Simulation summary

Task: estimate the r2SCAN+U result for hexagonal yttrium manganite in P6₃cm.
Answer: shear modulus of elasticity 77 GPa and Young's modulus (Y) 200 GPa

Task: estimate the DFT (r2SCAN) result for RaSr2(O2)3 in C2/c.
Answer: shear modulus of elasticity 34 GPa and Young's modulus (Y) 88 GPa

Q: What does DFT (r2SCAN) give for TlTa₃₆Si₁₇C₁₈ in P-6m2?
A: The shear modulus of elasticity is 118 GPa and the Young's modulus (Y) is 303 GPa.

Q: What does DFT-PBEsol give for Fe₂CrTiSb₂ in I-42d?
A: The shear modulus of elasticity is 57 GPa and the Young's modulus (Y) is 153 GPa.

Task: estimate the DFT (r2SCAN) result for Os₇Zr₄Ge₆ in Im-3m.
Answer: shear modulus of elasticity 135 GPa and Young's modulus (Y) 338 GPa

Task: estimate the r2SCAN+rVV10 result for Ba2O in P4/nmm.
Answer: shear modulus of elasticity 7 GPa and Young's modulus (Y) 19 GPa

Q: What does DFT (r2SCAN) give for TaNd₃N₄ in C2/c?
A: The shear modulus of elasticity is 94 GPa and the Young's modulus (Y) is 236 GPa.

Task: estimate the DFT (r2SCAN) result for IrSb in P63/mmc.
Answer: shear modulus of elasticity 67 GPa and Young's modulus (Y) 178 GPa

Task: estimate the r2SCAN+rVV10 result for Cu₃La₃Sb₄ in I-43d.
Answer: shear modulus of elasticity 52 GPa and Young's modulus (Y) 128 GPa

Q: What does DFT (r2SCAN) give for Ni₈La₃CsGe₈ in P2/c?
A: The shear modulus of elasticity is 30 GPa and the Young's modulus (Y) is 79 GPa.

Q: What does DFT (r2SCAN) give for Cu₃KO₄ in P4/mmm?
A: The shear modulus of elasticity is 31 GPa and the Young's modulus (Y) is 79 GPa.

Task: estimate the DFT (r2SCAN) result for PtNiSi₂ in Pmn2₁.
Answer: shear modulus of elasticity 82 GPa and Young's modulus (Y) 215 GPa

Q: What does r2SCAN+rVV10 give for AlHI2 in P21?
A: The shear modulus of elasticity is 5 GPa and the Young's modulus (Y) is 12 GPa.

Task: estimate the DFT (r2SCAN) result for gallium(II) sulfide in Pnnm.
Answer: shear modulus of elasticity 20 GPa and Young's modulus (Y) 50 GPa

Task: estimate the DFT (r2SCAN) result for RbCaAu2As2 in P63/mmc.
Answer: shear modulus of elasticity 22 GPa and Young's modulus (Y) 58 GPa

Task: estimate the DFT (r2SCAN) result for Co₈Mo₆WTiSi₈ in Pm.
Answer: shear modulus of elasticity 166 GPa and Young's modulus (Y) 415 GPa

Task: estimate the DFT (r2SCAN) result for Ga2CrS4 in I-4.
Answer: shear modulus of elasticity 22 GPa and Young's modulus (Y) 56 GPa

Q: What does DFT (r2SCAN) give for WSi in P2₁3?
A: The shear modulus of elasticity is 143 GPa and the Young's modulus (Y) is 359 GPa.

Task: estimate the r2SCAN+rVV10 result for In₂Sr₂S₃ in I2₁3.
Answer: shear modulus of elasticity 16 GPa and Young's modulus (Y) 42 GPa

Q: What does r2SCAN+U+rVV10 give for La2Cu2O5 in Cmcm?
A: The shear modulus of elasticity is 61 GPa and the Young's modulus (Y) is 160 GPa.

Q: What does DFT (r2SCAN) give for Ga₃Ir₄Mn in Im-3m?
A: The shear modulus of elasticity is 106 GPa and the Young's modulus (Y) is 279 GPa.

Task: estimate the DFT (r2SCAN) result for TiHf₅Ba₆O₁₈ in Amm2.
Answer: shear modulus of elasticity 105 GPa and Young's modulus (Y) 259 GPa

Q: What does r2SCAN+rVV10 give for In8Se7S5 in Imm2?
A: The shear modulus of elasticity is 16 GPa and the Young's modulus (Y) is 44 GPa.

Task: estimate the DFT (r2SCAN) result for Fe₄CoTe₄ in I4.
Answer: shear modulus of elasticity 24 GPa and Young's modulus (Y) 62 GPa